Calculations on the (100) surface of triclinic AuI7Pb2 in P-1, no. 2 (4.3 Å film) with PET-OMAD-S (machine-learned potential) yield a surface energy of 0.09 J/m².
Calculations on a neutral vacant scandium site (site 2 of 2) in rhombohedral InN7Sc4Y2 in R-3m, no. 166 (42-atom cell, from the pure elements) with DFT-r2SCAN yield a defect formation energy of 10.15 eV.
Calculations on a sheet of ZrVSe4 in P2/m (1 layer) with rVV10+SOC yield a net moment of 0.19 μB per atom.
Calculations on the (100) surface of tetragonal GaScY in P4/nmm, no. 129 (8.5 Å film) with DFT-HSE06 (remark: doubtful: it includes the strain energy of another functional's geometry) yield a surface energy of 1.24 J/m².